## a-SiO2 surface at a coverage of 4.1 F nm⁻², etch step (*O)SiF3 + COF2(g) → *OCOF + SiF4(g) (COF2 breaking the last Si-O back bond; once the site has reacted with 1 HF), Si site with initial Si-F bond lengths of 1.56, 1.57 and 1.57 Å and Si-O of 1.61 Å, cleavage of the 1.61 Å bond, 1.45 nm² surface cell
HSE06-D3(BJ)//r²SCAN+rVV10 with a ωB97M-V cluster correction results
remark: not checked against measurements; one patch of a glass that a learned potential made; one site of one small amorphous model; the surface is metastable, as it has a lower form
adsorption energy of the pre-reaction complex (negative if exothermic): -0.21 eV
reaction energy ΔE_r (free reactants → free products): -0.26 eV
reaction energy from separated reactants to adsorbed products: -0.68 eV
E_des of the gaseous product: 0.42 eV

## otherwise H-covered Si(110), reaction GeH3SiH3(g) → GeH3* + SiH3* (dissociative adsorption) at two bonded surface atoms (bare Si and bare Si), 1.25 nm² cell
HSE06-D3(BJ)//r²SCAN+rVV10 with a CCSD(T) cluster correction results
remark: not checked against measurements
energy of adsorption of the unreacted species (exothermic taken as negative): -0.55 eV
energy of reaction from isolated reactants to product: -2.69 eV